First-principles data

gaseous GeH2(AsH3), name: (arsine)dihydridogermanium by ωB97X-D3(BJ) → ZPE correction 1.055 eV, lowest harmonic vibrational wavenumber 138 1/cm, ω_max (harmonic) 2338 1/cm
gaseous CaCl2⁻, doublet, anion of: calcium dichloride by ωB97X-D3(BJ) → ZPE correction 0.044 eV
gaseous TeF3, name: tellurium trifluoride by ωB97X-D3(BJ) → ZPE correction 0.148 eV
gaseous HfCl(NH2)2⁻, singlet, anion of: diamidochlorohafnium by ωB97X-D3(BJ) → ZPE correction 1.289 eV, lowest harmonic vibrational wavenumber 52 1/cm, ω_max (harmonic) 3657 1/cm
gaseous TaCl5(C2H4), name: pentachloro(ethylene)tantalum by ωB97X-D3(BJ) → ZPE correction 1.672 eV
gaseous OEt⁺, singlet, rearranged, cation of: ethoxyl radical by ωB97X-D3(BJ) → ZPE correction 1.876 eV, lowest harmonic vibrational wavenumber 148 1/cm, ω_max (harmonic) 3681 1/cm
gaseous Sr(C5Me5)2, name: bis(pentamethylcyclopentadienyl)strontium by ωB97X-D3(BJ) → ZPE correction 12.072 eV
gaseous ZnF(NH2)⁻, doublet, anion of: amidofluorozinc by ωB97X-D3(BJ) → ZPE correction 0.686 eV, lowest harmonic vibrational wavenumber 120 1/cm, ω_max (harmonic) 3592 1/cm
gaseous Mg(vinyl)Cl⁺, doublet, cation of: chloro(vinyl)magnesium by ωB97X-D3(BJ) → ZPE correction 1.093 eV, lowest harmonic vibrational wavenumber 46 1/cm, ω_max (harmonic) 3173 1/cm
gaseous BCl2(OH2)⁻, singlet, in loosely held pieces, anion of: aquadichloroboron by ωB97X-D3(BJ) → ZPE correction 0.733 eV, lowest harmonic vibrational wavenumber 32 1/cm, ω_max (harmonic) 3888 1/cm
gaseous HfCl3(NCO), name: trichloro(isocyanato)hafnium by ωB97X-D3(BJ) → ZPE correction 0.460 eV, lowest harmonic vibrational wavenumber 28 1/cm, ω_max (harmonic) 2346 1/cm
gaseous SiCl2I2⁻, doublet, anion of: dichlorodiiodosilane by ωB97X-D3(BJ) → ZPE correction 0.123 eV, lowest harmonic vibrational wavenumber 56 1/cm, ω_max (harmonic) 501 1/cm
gaseous ZnHBr⁻, doublet, anion of: bromohydridozinc by ωB97X-D3(BJ) → ZPE correction 0.133 eV
gaseous PdOBr⁻, triplet, anion of: bromooxopalladium by ωB97X-D3(BJ) → ZPE correction 0.071 eV
gaseous CrO2F, name: fluorodioxochromium by ωB97X-D3(BJ) → ZPE correction 0.225 eV
gaseous TiCpBr⁻, quartet, anion of: bromo(cyclopentadienyl)titanium by ωB97X-D3(BJ) (remark: a ground state's spin is unsure) → ZPE correction 2.272 eV
gaseous AlCl(OSiH3)⁺, singlet, cation of: chloro(siloxo)aluminium by ωB97X-D3(BJ) → ZPE correction 0.877 eV, lowest harmonic vibrational wavenumber 64 1/cm, ω_max (harmonic) 2325 1/cm
gaseous Cu(NHMe)⁻, doublet, anion of: (methylamido)copper by ωB97X-D3(BJ) → ZPE correction 1.404 eV, lowest harmonic vibrational wavenumber 135 1/cm, ω_max (harmonic) 3509 1/cm
gaseous NiCl2(SMe2)⁻, doublet, anion of: dichloro(dimethyl sulfide)nickel by ωB97X-D3(BJ) → ZPE correction 2.167 eV
gaseous SiS2⁺, doublet, cation of: silicon disulfide by ωB97X-D3(BJ) → ZPE correction 0.083 eV
gaseous AsMe2(iPr)⁺, doublet, cation of: isopropyldimethylarsine by ωB97X-D3(BJ) → ZPE correction 4.605 eV
gaseous ZrF4(PH3)⁻, doublet, anion of: tetrafluoro(phosphine)zirconium by ωB97X-D3(BJ) → ZPE correction 0.887 eV
gaseous InMe(hfac)⁻, singlet, anion of: (hexafluoroacetylacetonato)(methyl)indium by ωB97X-D3(BJ) → ZPE correction 2.723 eV
gaseous Fe(iPr-amd)⁻, quintet, anion of: (N,N'-diisopropylacetamidinato)iron by ωB97X-D3(BJ) → ZPE correction 6.619 eV
gaseous MoCl(CO)5⁺, triplet, cation of: pentacarbonylchloromolybdenum by ωB97X-D3(BJ) → ZPE correction 1.127 eV
gaseous CH2ClI⁻, doublet, in loosely held pieces, anion of: chloroiodomethane by ωB97X-D3(BJ) → ZPE correction 0.636 eV, lowest harmonic vibrational wavenumber 34 1/cm, ω_max (harmonic) 3320 1/cm
gaseous Mo(PhEt)2⁺, doublet, cation of: bis(ethylbenzene)molybdenum by ωB97X-D3(BJ) → ZPE correction 8.737 eV
gaseous SiCpH3⁺, doublet, cation of: (cyclopentadienyl)silane by ωB97X-D3(BJ) → ZPE correction 2.960 eV
gaseous BHF, name: fluorohydridoboron by ωB97X-D3(BJ) → ZPE correction 0.302 eV
gaseous NbF5(NH3)⁺, doublet, in loosely held pieces, cation of: amminepentafluoroniobium by ωB97X-D3(BJ) → ZPE correction 1.247 eV
gaseous SnF(OH)⁻, doublet, anion of: fluoro(hydroxo)tin by ωB97X-D3(BJ) → ZPE correction 0.370 eV
gaseous MnCl(CO)2⁻, quartet, anion of: dicarbonylchloromanganese by ωB97X-D3(BJ) (remark: a ground state's spin is unsure) → ZPE correction 0.417 eV, lowest harmonic vibrational wavenumber 72 1/cm, ω_max (harmonic) 1980 1/cm